formula	space group	method	result
1T-vanadium(II) chloride	-	HSE06+D3	highest vibration at Γ, without the longitudinal shift, in HSE06 323 cm⁻¹; share of the strongest infrared line in the strength of all, in HSE06 87 %; strength of the strongest infrared line in HSE06 252 km/mol per formula unit; strength per volume of all the infrared lines in HSE06 4.71 km/mol per Å³; frequency of the strongest infrared line in HSE06 285 cm⁻¹
KMnVO4	R-3	hybrid DFT (HSE06)	highest vibration at Γ, without the longitudinal shift, in HSE06 961 cm⁻¹; strength of the strongest infrared line in HSE06 2765 km/mol per formula unit; strength per volume of all the infrared lines in HSE06 43.59 km/mol per Å³; share of the strongest infrared line in the strength of all, in HSE06 57 %; frequency of the strongest infrared line in HSE06 729 cm⁻¹
K2AgAlAs2	Ibam	hybrid DFT (HSE06)	highest vibration at Γ, without the longitudinal shift, in HSE06 353 cm⁻¹; strength of the strongest infrared line in HSE06 513 km/mol per formula unit; strength per volume of all the infrared lines in HSE06 6.92 km/mol per Å³; share of the strongest infrared line in the strength of all, in HSE06 44 %; frequency of the strongest infrared line in HSE06 285 cm⁻¹
K2ZrO3	P63/mcm	HSE06+D3	highest vibration at Γ, without the longitudinal shift, in HSE06 627 cm⁻¹; share of the strongest infrared line in the strength of all, in HSE06 72 %; strength of the strongest infrared line in HSE06 3048 km/mol per formula unit; strength per volume of all the infrared lines in HSE06 48.24 km/mol per Å³; frequency of the strongest infrared line in HSE06 313 cm⁻¹
cryolite-type sodium hexafluorochromate(III)	-	hybrid DFT (HSE06)	highest vibration at Γ, without the longitudinal shift, in HSE06 554 cm⁻¹; strength of the strongest infrared line in HSE06 410 km/mol per formula unit; strength per volume of all the infrared lines in HSE06 16.31 km/mol per Å³; share of the strongest infrared line in the strength of all, in HSE06 20 %; frequency of the strongest infrared line in HSE06 508 cm⁻¹
LiGeN	R3m, rhombohedral	HSE06+D3	highest vibration at Γ, without the longitudinal shift, in HSE06 622 cm⁻¹; share of the strongest infrared line in the strength of all, in HSE06 67 %; strength of the strongest infrared line in HSE06 1865 km/mol per formula unit; strength per volume of all the infrared lines in HSE06 80.15 km/mol per Å³; frequency of the strongest infrared line in HSE06 492 cm⁻¹
RbK2Bi2InS6	P-3m1, trigonal	hybrid DFT (HSE06)	highest vibration at Γ, without the longitudinal shift, in HSE06 281 cm⁻¹; strength of the strongest infrared line in HSE06 2485 km/mol per formula unit; strength per volume of all the infrared lines in HSE06 18.59 km/mol per Å³; share of the strongest infrared line in the strength of all, in HSE06 42 %; frequency of the strongest infrared line in HSE06 120 cm⁻¹
TlNdO3	R-3, rhombohedral	HSE06+D3	highest vibration at Γ, without the longitudinal shift, in HSE06 577 cm⁻¹; share of the strongest infrared line in the strength of all, in HSE06 45 %; strength of the strongest infrared line in HSE06 1937 km/mol per formula unit; strength per volume of all the infrared lines in HSE06 58.14 km/mol per Å³; frequency of the strongest infrared line in HSE06 349 cm⁻¹